Calculated properties

crystal  space group  system  theory  computed Eg [eV]
trigonal Hg4S2SeTe  P3m1  P3m1 ordering, 10% unlike pairs  r2SCAN meta-GGA  0.0
hexagonal K3Cl2I  P-6m2  -  HSE06@PBE  4.5
monoclinic SnSi2O6  C2  -  DFT (PBEsol)  3.2
tetragonal Hf2SnSiO8  I-4m2  under biaxial strain of -3% in the (110) plane  HSE06@PBE  5.7